amorphous SiO2 with 4.1×10¹⁴ OH/cm², reaction O-[C8H11O2Si]* + Hf(NMe2)4 → O-Hf(NMe2)3* + [C8H11O2Si]NMe2 (Hf(NMe2)4 = tetrakis(dimethylamido)hafnium) at a full inhibitor layer of trimethoxy(phenyl)silane (bound by SiPh(OMe)3 + H* → SiC8H11O2* + CH4O; 2.1 per nm²), 1.45 nm² surface unit cell, gas-phase pressure of 10 Pa by transition-state theory on ωB97M-V//r2SCAN+rVV10 (remark: not checked against measurements; one patch of a glass that a learned potential made; the slab has a lower form; with estimated vibrations) -> lg(r_net / s⁻¹) per site, competing pathways excluded, T = 150 °C -8.3, lg(r_net / s⁻¹) per site, competing pathways excluded, T = 250 °C -8.1, lg(r_net / s⁻¹) per site, competing pathways excluded, T = 350 °C -7.9
clean Ru(0001), reaction [C2H5O]* + Hf(NEtMe)4 → NEtMe* + [C2H5O]Hf(NEtMe)3 (Hf(NEtMe)4 = tetrakis(ethylmethylamido)hafnium) at a full inhibitor layer of ethanol (bound by EtOH → C2H5O* + ½ H2; 5.7 per nm²), 1.57 nm² surface unit cell, gas-phase pressure of 10 Pa by transition-state theory on optB88-vdW//r2SCAN+rVV10 (remark: not checked against measurements; an unconfirmed saddle; the separated products may be too high; with estimated vibrations) -> lg(r_net / s⁻¹) per site, competing pathways excluded, T = 150 °C -22.0, lg(r_net / s⁻¹) per site, competing pathways excluded, T = 250 °C -19.1, lg(r_net / s⁻¹) per site, competing pathways excluded, T = 350 °C -17.1
clean W(110), reaction Hf(MeCp)2Me(OMe) → C14H19HfO* + H* (by C-H scission; Hf(MeCp)2Me(OMe) = methoxo(methyl)bis(methylcyclopentadienyl)hafnium) at a full inhibitor layer of pyridine (bound by pyridine → C5H4N* + ½ H2; 4.7 per nm²), 1.48 nm² surface unit cell, gas-phase pressure of 10 Pa by transition-state theory on r2SCAN+rVV10 (remark: not checked against measurements; a product has no bond to the surface, and might desorb; the inhibitors move aside, over an unknown barrier; with estimated vibrations) -> lg(r_net / s⁻¹) per site, competing pathways excluded, T = 150 °C -26.3, lg(r_net / s⁻¹) per site, competing pathways excluded, T = 250 °C -22.1, lg(r_net / s⁻¹) per site, competing pathways excluded, T = 350 °C -19.2
monoclinic ZrO2(-111), hydroxylated (4.5 bridging OH per nm²), reaction [C6H6N]* + MoCl5 → Cl* + [C6H6N]MoCl4 at a full inhibitor layer of aniline (bound by aniline + OH* → C6H6N* + H2O; 2.3 per nm²), less one molecule per cell,, 1.33 nm² surface unit cell, gas-phase pressure of 10 Pa by transition-state theory on optB88-vdW//r2SCAN+rVV10 (remark: not checked against measurements; in the adsorbed product the ligand only bridges to the surface; its electronic state is in doubt; no saddle was found; other bonds change too; the products lie above the transition state; with estimated vibrations) -> lg(r_net / s⁻¹) per site, competing pathways excluded, T = 250 °C 0.6, lg(r_net / s⁻¹) per site, competing pathways excluded, T = 400 °C 4.0, lg(r_net / s⁻¹) per site, competing pathways excluded, T = 550 °C 4.0
amorphous Si3N4 with 4.3 NH2 and 4.3 NH per 100 Å² of surface, reaction N-H* + Hf(NO3)4 → N-Hf(NO3)3* + HNO3 at a full inhibitor layer of acetylacetone (enol) (bound by Hacac + NH2* → C5H7O2* + NH3; 3.4 per nm²), less one molecule per cell,, 1.16 nm² surface unit cell, gas-phase pressure of 10 Pa by transition-state theory on optB88-vdW//r2SCAN+rVV10 (remark: not checked against measurements; from a constrained structure, not a true saddle; its edge-sharing tetrahedra may be unusually reactive; one patch of a glass that a learned potential made; the slab has a lower form; the true top may be higher; with estimated vibrations) -> lg(r_net / s⁻¹) per site, competing pathways excluded, T = 150 °C -19.2, lg(r_net / s⁻¹) per site, competing pathways excluded, T = 250 °C -13.2, lg(r_net / s⁻¹) per site, competing pathways excluded, T = 350 °C -11.3
clean Mo(110), reaction Ru(tmm)(CO)3 → C7H5O3Ru* + H* (by C-H scission; Ru(tmm)(CO)3 = tricarbonyl(trimethylenemethane)ruthenium) at a full inhibitor layer of 3-hexyne (bound by hexyne → C6H9* + ½ H2; 3.3 per nm²), 1.54 nm² surface unit cell, gas-phase pressure of 10 Pa by transition-state theory on r2SCAN+rVV10 (remark: not checked against measurements; assumes that the H is carried off; with estimated vibrations) -> lg(r_net / s⁻¹) per site, competing pathways excluded, T = 150 °C -21.9, lg(r_net / s⁻¹) per site, competing pathways excluded, T = 250 °C -18.3, lg(r_net / s⁻¹) per site, competing pathways excluded, T = 350 °C -15.8
amorphous HfO2 with 6.7 OH per nm², reaction triazole → C2H2N3* + H* (by N-H scission; triazole = 1,2,4-triazole), 1.19 nm² cell, gas at 10 Pa by transition-state theory on rev-vdW-DF2//r2SCAN+rVV10 (remark: this method missed its lab check on sticking probabilities; one patch of a glass that a learned potential made; the product can fall back, so it assumes a further step that takes 1 s; with estimated vibrations) -> lg(r_net / s⁻¹) per site, competing pathways excluded, T = 150 °C -3.6, lg(r_net / s⁻¹) per site, competing pathways excluded, T = 250 °C -4.4, lg(r_net / s⁻¹) per site, competing pathways excluded, T = 350 °C -5.9, lg(r_net / s⁻¹) per site, competing pathways excluded, T = 450 °C -6.9
amorphous Al2O3 with 7.2×10¹⁴ OH/cm², reaction Ru(tmm)(CO)3 → Ru(tmm)(CO)2* + CO (Ru(tmm)(CO)3 = tricarbonyl(trimethylenemethane)ruthenium) at a full inhibitor layer of acetic acid (bound by AcOH + OH* → C2H3O2* + H2O; 5.4 per nm²), less one molecule per cell,, 1.11 nm² surface unit cell, gas-phase pressure of 10 Pa by transition-state theory on HSE06-D3(BJ)//r2SCAN+rVV10 (remark: not checked against measurements; from a constrained structure, not a true saddle; one patch of a glass that a learned potential made; the final products' energy is unknown; the reference layer relaxed to a lower form; the slab has a lower form; with estimated vibrations) -> lg(r_net / s⁻¹) per site, competing pathways excluded, T = 150 °C -34.4, lg(r_net / s⁻¹) per site, competing pathways excluded, T = 250 °C -27.9, lg(r_net / s⁻¹) per site, competing pathways excluded, T = 350 °C -23.4